DFT results

Compound	System	Theory	Ni–P interatomic distance (central atom to ligand) [angstrom]	Smallest ∠(P–Ni–P) [degrees]	Maximum bond angle θ(P-Ni-P) [degrees]
gaseous Ni(PF3)3	name: tris(trifluorophosphine)nickel	ωB97X-D3(BJ)	2.086	118	121
gaseous Ni(PF3)3⁻	doublet, anion of: tris(trifluorophosphine)nickel	ωB97X-D3(BJ)	2.025	120	121